Calculated properties

| Formula | Case | Theory | Remark | ⁵³Cr isotropic HFCC a_iso [MHz] | Chromium-53 anisotropic hyperfine coupling T (A∥ = a_iso + 2T) [MHz] |
|---|---|---|---|---|---|
| monoclinic HfO2 | Cr_Hf center, charge -1, spin 3/2, about C1 symmetry, nucleus: Cr with 6 O at 1.92 to 2.23 Å, part of the defect and with the most spin | DD-PBE0 on HSE06 geometries | transition-metal guests' couplings missed their lab check; the orbital term is left out, and may be large | 31.5 | -1.21 |
| Si | (Cr_i + Al_Si) complex, charge 0, spin 5/2, about C3v symmetry, nucleus: Cr with 9 Si at 2.50 to 2.77 Å and 1 Al at 2.51 Å, part of the defect and with the most spin | HSE06 | transition-metal guests' couplings missed their lab check; the orbital term is left out, and may be large | 17.6 | -0.04 |